DFT results

B1 Ba3 N3 (space group P4/mmm) was studied in r2SCAN+SOC (remark: doubtful), where its hole effective mass (harmonic mean over directions) equals 0.559 m_e. InMnGaF6 (space group P312) was studied in DFT-PBEsol, where its hole effective mass (harmonic mean over directions) equals 3.608 m_e, its shear modulus (VRH average) equals 11.52 GPa, its Young's modulus (Voigt–Reuss–Hill average) equals 31.32 GPa, its C11 equals 75.24 GPa, its C12 equals 49.09 GPa and its C13 equals 24.00 GPa.